Formula & System & Method & Remark & Result \\
\hline
GaSb (space group F-43m) doped with 5.5×10²⁰ cm⁻³ Sn occupying 3.12% of the Sb sublattice & periodic array of neutral dopants, at the undoped r2SCAN+rVV10 lattice & r2SCAN & - & average linear lattice strain if the cell were allowed to relax -0.007 %; Δa/a per unit doping concentration -0.12 Å3 \\
β-Ga$_{2}$O$_{3}$ (C2/m) with substitutional Pb_Ga at a concentration of 3.2×10²¹ cm⁻³ (8.33% of Ga sites) & periodic array of neutral dopants, site beside 6 O, at the undoped r2SCAN lattice, site symmetry m & r2SCAN & not checked against measurements & average linear lattice strain if the cell were allowed to relax 1.520 %; lattice strain along a if the cell were freed 1.298 %; b-axis strain for a fully relaxed cell 2.153 %; free-cell lattice strain normal to the (a, b) plane 1.110 %; Δa/a per unit doping concentration 4.79 Å3; theoretical ΔE$_{g}$ from dopant-induced strain only -0.363 eV \\
Si-substituted GaAlAs$_{2}$ (P-4m2, 6.25% of Al atoms replaced, dopant density 6.8×10²⁰ cm⁻³) & ordered alloy, periodic array of neutral dopants, at the undoped r2SCAN lattice & r2SCAN & not checked against measurements; rough, as the carriers share unlike valleys & average linear lattice strain if the cell were allowed to relax 0.002 %; c-axis strain ε$_{c}$ for an unconstrained cell 0.066 %; basal-plane strain upon cell relaxation -0.031 %; Δa/a per unit doping concentration 0.02 Å3; theoretical ΔE$_{g}$ from dopant-induced strain only -0.002 eV \\
Tl-substituted ZnO (P63mc, Zn-site dopant fraction 1.39%, dopant density 5.9×10²⁰ cm⁻³) & periodic array of neutral dopants, at the undoped r2SCAN lattice & r2SCAN & not checked against measurements & average linear lattice strain if the cell were allowed to relax 0.234 %; c-axis strain ε$_{c}$ for an unconstrained cell 0.287 %; basal-plane strain upon cell relaxation 0.207 %; Δa/a per unit doping concentration 3.98 Å3; theoretical ΔE$_{g}$ from dopant-induced strain only -0.011 eV \\
cubic BN (F-43m) with a 6.25% C fraction on the N sublattice (5.3×10²¹ cm⁻³) & periodic array of neutral dopants, at the undoped r2SCAN lattice & r2SCAN & not checked against measurements & average linear lattice strain if the cell were allowed to relax 0.321 %; Δa/a per unit doping concentration 0.60 Å3; theoretical ΔE$_{g}$ from dopant-induced strain only -0.013 eV \\
2H-WSe2 (P63/mmc) with Br on 1% of the Se sites (3.2×10²⁰ cm⁻³) & bulk layered crystal, periodic array of neutral dopants, at the undoped r2SCAN+rVV10 lattice & r²SCAN+rVV10 & not checked against measurements & average linear lattice strain if the cell were allowed to relax -0.044 %; c-axis strain ε$_{c}$ for an unconstrained cell -0.048 %; basal-plane strain upon cell relaxation -0.043 %; Δa/a per unit doping concentration -1.37 Å3; theoretical ΔE$_{g}$ from dopant-induced strain only -0.002 eV \\
Be-substituted GaAlAs$_{2}$ (P-4m2, 6.25% of Ga atoms replaced, dopant density 6.8×10²⁰ cm⁻³) & ordered alloy, periodic array of neutral dopants, at the undoped r2SCAN lattice & r2SCAN & not checked against measurements & average linear lattice strain if the cell were allowed to relax -0.264 %; c-axis strain ε$_{c}$ for an unconstrained cell -0.218 %; basal-plane strain upon cell relaxation -0.287 %; Δa/a per unit doping concentration -3.86 Å3; theoretical ΔE$_{g}$ from dopant-induced strain only 0.024 eV \\
Si (Fd-3m) with Mg on 1.56% of the Si sites (7.7×10²⁰ cm⁻³) & periodic array of neutral dopants, at the undoped r2SCAN lattice & r2SCAN & - & average linear lattice strain if the cell were allowed to relax 0.292 %; Δa/a per unit doping concentration 3.77 Å3 \\
I-doped InGaZnO$_{4}$ (R3m, 2.78% of O sites substituted, 1.4×10²¹ cm⁻³) & crystal with Ga and Zn in separate layers, periodic array of neutral dopants, site beside 1 Ga and 3 Zn, at the undoped r2SCAN lattice & r2SCAN & not checked against measurements & average linear lattice strain if the cell were allowed to relax 1.139 %; c-axis strain ε$_{c}$ for an unconstrained cell 2.094 %; basal-plane strain upon cell relaxation 0.661 %; Δa/a per unit doping concentration 8.36 Å3; theoretical ΔE$_{g}$ from dopant-induced strain only -0.156 eV \\
cubic ZnS (F-43m) with Ga on 6.25% of the Zn sites (1.6×10²¹ cm⁻³) & periodic array of neutral dopants, at the undoped r2SCAN lattice & r2SCAN & not checked against measurements & average linear lattice strain if the cell were allowed to relax 0.505 %; Δa/a per unit doping concentration 3.17 Å3; theoretical ΔE$_{g}$ from dopant-induced strain only -0.070 eV \\
Ge (Fd-3m) with S on 0.781% of the Ge sites (3.4×10²⁰ cm⁻³) & periodic array of neutral dopants, at the undoped r2SCAN lattice & r2SCAN & - & average linear lattice strain if the cell were allowed to relax 0.093 %; Δa/a per unit doping concentration 2.72 Å3 \\
Si (Fd-3m) with Pb on 0.781% of the Si sites (3.9×10²⁰ cm⁻³) & periodic array of neutral dopants, at the undoped r2SCAN lattice & r2SCAN & - & average linear lattice strain if the cell were allowed to relax 0.191 %; Δa/a per unit doping concentration 4.92 Å3 \\